[r2SCAN] (001)-oriented Sn3Zr4SiTe4 surface (P-42m), slab: large: F adsorption energy (r2SCAN) = -0.95 eV
[r2SCAN] (0001)-oriented Nb7Pt2N6 surface (R3m), slab: large: F adsorption energy (r2SCAN) = 0.20 eV
[r2SCAN] (110)-oriented CsCl-type AlRu surface, slab: large: F adsorption energy (r2SCAN) = -0.84 eV
[r2SCAN] (001)-oriented Au2RuTi2 surface (I4/mmm), slab: large: F adsorption energy (r2SCAN) = -0.63 eV
[r2SCAN] NiPt3 (P-3m1), (0001) surface, slab: large: F adsorption energy (r2SCAN) = 0.66 eV
[r2SCAN] (0001)-oriented SnCo surface (P6/mmm), slab: large: F adsorption energy (r2SCAN) = -1.03 eV
[r2SCAN] (0001)-oriented AlAuFe8 surface (R3m): F adsorption energy (r2SCAN) = -1.38 eV
[r2SCAN] (111)-oriented TaTi7O16 surface (P-42m), slab: large: F adsorption energy (r2SCAN) = -2.00 eV
[r2SCAN] (001)-oriented HgCuTi2 surface (P4/nmm), slab: large: F adsorption energy (r2SCAN) = 0.04 eV
[r2SCAN] (0001)-oriented Ru2Ti6C5 surface (R-3m), slab: large: F adsorption energy (r2SCAN) = -1.41 eV
[r2SCAN] Ta4Pt2C3 (P-3m1), (0001) surface, slab: large: F adsorption energy (r2SCAN) = 0.12 eV
[r2SCAN] (0001)-oriented Ir2Ta2Ti5C6 surface (R-3m), slab: large: F adsorption energy (r2SCAN) = 0.25 eV
[r2SCAN] (0001)-oriented Hf7Pt2N6 surface (P-3m1): F adsorption energy (r2SCAN) = 0.23 eV
[r2SCAN] (0001)-oriented Au4Ti4C3 surface (P-3m1): F adsorption energy (r2SCAN) = 0.76 eV
[r2SCAN] (110)-oriented Al8Ir5 surface (Pm-3m), slab: large: F adsorption energy (r2SCAN) = -2.22 eV
[r2SCAN] (021)-oriented TiGe2 surface (Cmcm), slab: large: F adsorption energy (r2SCAN) = -1.22 eV
[r2SCAN] (100)-oriented B19 IrMo surface (Pmma), slab: large: F adsorption energy (r2SCAN) = -1.11 eV
[r2SCAN] ZnAl12 (P63/m), (0001) surface, slab: large: F adsorption energy (r2SCAN) = -1.41 eV
[r2SCAN] hexagonal FeGe (P6/mmm), (0001) surface, slab: large: F adsorption energy (r2SCAN) = -0.80 eV
[r2SCAN] (001)-oriented SnNi3 surface (Pmmn), slab: large: F adsorption energy (r2SCAN) = -0.01 eV
[r2SCAN] Ni3Au2Al4 (I4/mmm), (001) surface, slab: large: F adsorption energy (r2SCAN) = 0.62 eV
[r2SCAN] Pt2Ti9N8 (I4/mmm), (001) surface: F adsorption energy (r2SCAN) = -1.77 eV
[r2SCAN] (001)-oriented Mo8Pb7KO32 surface (P-4): F adsorption energy (r2SCAN) = 1.27 eV
[r2SCAN] Ag7Mo4O16 (R-3m), (11-26) surface, slab: large: F adsorption energy (r2SCAN) = 0.67 eV